DFT results

NaSrCaGeN3(001) slab in #15 by DFT (r2SCAN) -> surface energy 0.73 J/m2
WMoRu2 in Pmm2 by SCAN -> density 13.83 g/cm³, states at Fermi level 1.00 per eV per atom
Hf6CN in P-31c, (2-1-12) surface by DFT (r2SCAN) -> work function 3.92 eV
ScCuBe4 in #65 by DFT (PBEsol) -> formation energy -0.21 eV/atom
ZnSc8Hf6N15(133) slab in #12 by DFT (r2SCAN) -> work function 2.05 eV
Gd3ZnO in #221 by DFT (r2SCAN) -> largest atomic moment 6.97 μB, magnetisation 0.00 T, size of the spin polarisation at Fermi level 0.00 %, lead of parallel spins over the best other order -16 meV per magnetic atom
K6AlO3 in #2, wavelength: 633, thickness: 10 by PBEsol, from the optical spectrum -> plasma energy of the free electrons 2.04 eV
Re2RuOs in #187 by DFT (r2SCAN) -> density 19.41 g/cm³, energy above competing phases 16 meV/atom, cohesive energy 7.36 eV/atom, states at Fermi level 0.66 per eV per atom